Calculated properties

formula	symmetry	system	theory	remark	energy of formation [eV]
Ge2Si3C3	Amm2, no. 38	neutral C monovacancy (V_C) (site 2 of 2), 32-atom cell, from the pure elements	vdW-DF-cx	doubtful: it includes the strain energy of another functional's geometry	0.94
MgIn2Se4	Fd-3m	neutral In-on-Mg antisite, 28-atom cell, from the pure elements	LDA	doubtful: it includes the strain energy of another functional's geometry	1.48